Computed values

BiGa5Sb4 [I-4m2, No. 119], on the lattice of In5Sb4Bi | PBE (remark: doubtful) | near-Fermi-level density of states (DOS, window half-width ≈ 0.2 eV) 0.108 states/eV per atom
CoGe2Ni [Pmn21, No. 31], +6.75% shear strain between [001] and [010] | r2SCAN | near-Fermi-level density of states (DOS, window half-width ≈ 0.2 eV) 0.335 states/eV per atom | energy difference ΔE with respect to the unstrained lattice 24.37 meV atom⁻¹ | stress in shear 8.753 GPa
BrCLiSr2 [P4/mmm, No. 123] | PBE | near-Fermi-level density of states (DOS, window half-width ≈ 0.2 eV) 0.229 states/eV per atom
Ru3Ir [Pmm2], -0.75% biaxial strain in the (010) plane | LAK | near-Fermi-level density of states (DOS, window half-width ≈ 0.2 eV) 0.777 states/eV per atom | mean Fermi speed 6.096 10⁵ m/s
CoCu4Ni2Pt [P4/mmm, No. 123] | PBE | near-Fermi-level density of states (DOS, window half-width ≈ 0.2 eV) 1.158 states/eV per atom | spin polarization near the Fermi level -61.90 % | maximum local spin moment 1.689 μ_B
AsINiPt [P3m1, No. 156], on the lattice of PdPtAsI | PBEsol | near-Fermi-level density of states (DOS, window half-width ≈ 0.2 eV) 0.628 states/eV per atom | mean Fermi speed 3.295 10⁵ m/s
Ba2VNbO6 [P4/mmm], -0.75% uniaxial strain along [001] | MS2 | near-Fermi-level density of states (DOS, window half-width ≈ 0.2 eV) 0.235 states/eV per atom | spin polarization near the Fermi level 83.72 %
N3Sc2Y [P-3m1, No. 164], +1% biaxial strain in the (0001) plane | PBE | near-Fermi-level density of states (DOS, window half-width ≈ 0.2 eV) 0.019 states/eV per atom
CHf5N4 [I4/m, No. 87] | PBEsol | near-Fermi-level density of states (DOS, window half-width ≈ 0.2 eV) 0.263 states/eV per atom
PbS2Sb [P63/mmc, No. 194] | LDA (remark: doubtful) | near-Fermi-level density of states (DOS, window half-width ≈ 0.2 eV) 0.331 states/eV per atom
delafossite CoO2Pd | LDA (remark: doubtful) | near-Fermi-level density of states (DOS, window half-width ≈ 0.2 eV) 0.171 states/eV per atom
ordered Ge0.125Sn0.875 [P-43m, No. 215], -1.6% uniaxial strain along [110] | PBEsol+D3(BJ) | near-Fermi-level density of states (DOS, window half-width ≈ 0.2 eV) 0.076 states/eV per atom
C3GeSnTi3 [P3m1, No. 156], on the lattice of GeNb3C3Sn | rVV10 | near-Fermi-level density of states (DOS, window half-width ≈ 0.2 eV) 0.412 states/eV per atom
La2Co2AlAs [P4mm] | PW91 | near-Fermi-level density of states (DOS, window half-width ≈ 0.2 eV) 0.652 states/eV per atom | spin polarization near the Fermi level 15.59 % | maximum local spin moment 0.593 μ_B
BCHf2 [R-3m, No. 166] | r2SCAN | near-Fermi-level density of states (DOS, window half-width ≈ 0.2 eV) 0.358 states/eV per atom | mean Fermi speed 6.353 10⁵ m/s
Ge2Pb2Se3Te3 [Cm, No. 8] | LDA | near-Fermi-level density of states (DOS, window half-width ≈ 0.2 eV) 0.504 states/eV per atom